DFT results

La438 (space group #139) by DFT-r2SCAN => lowest optical phonon at the zone centre (negative if imaginary) 49.07 cm⁻¹
Al7Ag (space group #65) by DFT-HSE06 => lowest optical phonon at the zone centre (negative if imaginary) 77.49 cm⁻¹
InCa2KBr6 (space group #146) by DFT-PBEsol => lowest optical phonon at the zone centre (negative if imaginary) 37.42 cm⁻¹, mean electronic relative permittivity 3.482, long-wavelength refractive index (mean over directions) 1.866, birefringence (extraordinary less ordinary index) -0.033
Sn3Hf2S10 (space group #164), +3.6% shear strain between [11-20] and [0001] by MACE-MPA-0+D3(BJ) (machine-learned potential) => lowest optical phonon at the zone centre (negative if imaginary) 12.83 cm⁻¹